Computed values

According to LDA on PBEsol geometries, randomly placed Al atoms on Ir sites in IrAl (Pm-3m) (11.8 per 100 lattice sites, or 24% of the Ir sites) (remark: a cell changed shape, which a film might not allow) has a density of states at the Fermi level of 0.29 states/(eV atom).

According to transition-state theory on optB88-vdW//r2SCAN+rVV10, tricarbonyl(cycloheptatriene)molybdenum adsorbed on bare W(110) (1.13 nm² cell, gas at 10 Pa) (remark: not checked against measurements; the adsorbed molecule has a nearly broken bond) has a log10 of the equilibrium fractional coverage by the intact molecule, ignoring reactions (250 °C) of 0.0.

At the r2SCAN level, the 96 O atoms in amorphous InGaZnO$_4$ cooled from the melt at 270 K/ps (defect-free, melt-quenched sample 1) (remark: such values missed their lab check; a learned potential made the glass) shows a mean size of the quadrupole coupling C_Q of ¹⁷O (over all) of 3.76 MHz, a mean size of the quadrupole coupling C_Q of ¹⁷O (over the 53 bonded to 3 metals) of 4.85 MHz and a mean size of the quadrupole coupling C_Q of ¹⁷O (over the 43 bonded to 4 metals) of 2.42 MHz.

According to B3LYP-D4/C-PCM, the first transition state in the aqueous oxidation of the Si-Si bond of Si(SiH3)(OH)2-SiH3 (a cluster model of silicon) by H2O2 with F⁻ (3 further explicit waters, etchant at 1 mol/L, its parts already together, multistep oxidation; at this point: Si-O forms and H transfer) has a Si-Si distance (bond to the leaving group) of 2.366 Å, a magnitude of the imaginary frequency of 105 cm-1, a Si-O distance (forming bond) of 2.058 Å and an angle between the forming bond and the bond to the leaving group of 85 degrees.